Simulation summary

ordered In₀.₈₇₅Al₀.₁₂₅As₀.₃₇₅Sb₀.₆₂₅ [P3m1, No. 156], Sn_Al center, 1 in 4 by r2SCAN+D3(BJ) (remark: doubtful: the moment doesn't fit the electron count, so bands are partly filled on this k-mesh) → net spin magnetisation per cell 0.651 μ_B, highest spin moment of any atom 0.109 μ_B